{"formula": "yttrium indium aluminum nitride (YInAlN3)", "sg": "C2/m", "xc": "PBEsol", "unit-cell parameter a [angstrom]": 14.08, "b-axis lattice constant [angstrom]": 3.281, "c [angstrom]": 6.430, "density ρ [g/cm3]": 6.288, "average nearest-neighbor distance ⟨dNN⟩ [angstrom]": 2.141, "lattice angle β of the conventional cell [°]": 104.2}
{"formula": "Cd2Cl3P3Zr2", "sg": "C2/m", "case": "[001] axis strained uniaxially by +1%", "xc": "PBE+D3(BJ)", "unit-cell parameter a [angstrom]": 17.70, "b-axis lattice constant [angstrom]": 3.740, "c [angstrom]": 6.830, "density ρ [g/cm3]": 4.479, "average nearest-neighbor distance ⟨dNN⟩ [angstrom]": 2.579, "shortest center-to-vertex distance in the P coordination polyhedron [angstrom]": 2.487}